Calculated properties

B3LYP-D4/C-PCM with no outer waters gives aqueous [Hf(C6H6O7)(H2O)5]²⁺ (dodecahedral, singlet, ligand bound by 1 alcohol OH and 2 carboxyl O, protonated at carboxyl O and coordinated alcohol O; ligand, in any protonation state: citrate) a shortest Hf–O bond distance to the ligand's carboxyl O of 2.099 Å, a longest Hf–O(carboxyl) bond length of 2.124 Å, a bond length from Hf to the ligand's alcohol OH of 2.264 Å, a d_min(Hf–OH2) of 2.207 Å and a longest Hf–OH2 bond length of 2.295 Å. B3LYP-D4/C-PCM with no outer waters gives aqueous [Hf(C2O4)(OH)4]²⁻ (distorted octahedral, singlet, ligand bound by 2 carboxyl O; ligand, in any protonation state: oxalate) a shortest Hf–O bond distance to the ligand's carboxyl O of 2.234 Å, a longest Hf–O(carboxyl) bond length of 2.267 Å, a smallest Hf–O bond length to a hydroxido ligand of 2.030 Å and a longest Hf–O(hydroxide) bond length of 2.075 Å.